Simulation summary

crystal, case, method, remark, result
bare Pt(111) surface, "ordered monolayer of the amine C4H11N (R-NH2 → RNH2*, R = butyl), 5 × 10¹⁴ molecules/cm², 1 per cell", optB88-vdW on rev-vdW-DF2 geometries, not checked against measurements, "reaction energy per molecule (from the uncoated surface and the gas, negative if favourable) -1.34 eV"
bare Pd(111) surface, "ordered monolayer of the phosphonic acid C18H39O3P (R-PO(OH)2 → RPO3H* + ½ H2, R = octadecyl), 3.81 × 10¹⁴ molecules/cm², 1 per cell", BEEF-vdW on rev-vdW-DF2 geometries, not checked against measurements; r2SCAN+rVV10's magnetism here may be an artefact, "reaction energy per molecule (from the uncoated surface and the gas, negative if favourable) -1.58 eV; work function of the uncoated surface 5.46 eV"
bare Cu(100) surface, "ordered monolayer of the carboxylic acid C13H23F3O2 (R-COOH → RCOO* + ½ H2, R = 12,12,12-trifluorododecyl), 4.51 × 10¹⁴ molecules/cm², 2 per cell", BEEF-vdW on rev-vdW-DF2 geometries, not checked against measurements, "reaction energy per molecule (from the uncoated surface and the gas, negative if favourable) -1.52 eV; work function of the uncoated surface 4.73 eV"
bare hexagonal La2O3(0001), "ordered monolayer of the phosphonic acid C12H27O3P (R-PO(OH)2 → RPO3H* + H*, R = dodecyl, H* on a surface anion), 4.99 molecules per nm², 2 per cell", BEEF-vdW on rev-vdW-DF2 geometries, "not checked against measurements; protons moved, so the layer isn't quite the equation's product; includes a rearrangement of the surface", "reaction energy per molecule (from the uncoated surface and the gas, negative if favourable) -2.25 eV"